Simulation summary

formula; symmetry; system; functional; result
RuSi₂; Fm3̄m, no. 225; -; DFT-PBE; "density of states within about 0.2 eV of the Fermi level 0.771 states/eV per atom; mean Fermi velocity 5.399 10⁵ m/s"
Cd2Sn2S3Te; Pmmm; at 4 GPa; RPBE; density of states within about 0.2 eV of the Fermi level 0.195 states/eV per atom
HfZr₂Ti₂N₅; Immm, no. 71; -; DFT-PBE; density of states within about 0.2 eV of the Fermi level 0.376 states/eV per atom
HfTiN₂; C2/m, no. 12; -; WC; density of states within about 0.2 eV of the Fermi level 0.397 states/eV per atom